| Crystal | System | Method | Remark | Result |
|---|---|---|---|---|
| clean (101) face of TiO2 in the anatase structure | C atom (bonded to 3 F and C; one of 2 alike) of intact adsorbed hexafluoroacetylacetone (enol), coverage 0.86 per nm² | r2SCAN+rVV10 | at best metastable, as a reacted form is lower | shortest bond length C-F 1.32 Å; longest bond length C-F 1.39 Å; bond length C-C 1.51 Å; height above the adsorbate-free surface's top heavy atom 2.4 Å |
| clean (111) surface of aluminum | C atom (bonded to 3 F and C; one of 2 alike) of intact adsorbed hexafluoroacetylacetone (enol), coverage 0.91 per nm² | r2SCAN+rVV10 | - | shortest bond length C-F 1.34 Å; longest bond length C-F 1.36 Å; bond length C-C 1.51 Å; height above the adsorbate-free surface's top heavy atom 3.9 Å |
| Ru(0001), with a quarter layer of O in hcp hollows (2×2) | C atom (bonded to 2 F, and to 2 Ru of the surface) of intact adsorbed CF2, coverage 0.99 per nm² | r2SCAN+rVV10 | at best metastable, as a reacted form is lower | shortest bond length C-F 1.33 Å; longest bond length C-F 1.42 Å; bond length C-Ru (to the surface) 2.04 Å; height above the adsorbate-free surface's top heavy atom 0.5 Å |